DFT results

When glassy (Ga2O3)0.653(SiO2)0.347 is calculated with r²SCAN with HSE06's shift (remark: a learned potential made the glass), the optical constant n at 633 nm is 1.764.
When amorphous N38H32Si30 at 2.522 g/cm³ is calculated with r²SCAN+rVV10 (remark: a learned potential made the glass), the minimum thermal conductivity at 300 K (Cahill-Pohl model) is 1.6 W m⁻¹ K⁻¹, the Cahill-Pohl minimum thermal conductivity at high temperature is 2.3 W m⁻¹ K⁻¹, the v_L is 8.40 km/s and the transverse sound speed c_T is 4.75 km/s.
When glassy (HfO2)0.53(ZrO2)0.34(TiO2)0.13 is calculated with r²SCAN+rVV10 (remark: a learned potential made the glass), the harmonic lattice specific heat C_V at 500 K is 0.407 kJ/(kg K) and the harmonic lattice specific heat C_V at 600 K is 0.421 kJ/(kg K).
We ran r²SCAN+rVV10 on glassy Si51H49 (at.%, 1.983 g/cc) (remark: a learned potential made the glass) and found that its minimum thermal conductivity at 300 K (Cahill-Pohl model) is 1.2 W m⁻¹ K⁻¹, its Cahill-Pohl minimum thermal conductivity at high temperature is 1.5 W m⁻¹ K⁻¹, its v_L is 6.69 km/s and its transverse sound speed c_T is 3.67 km/s.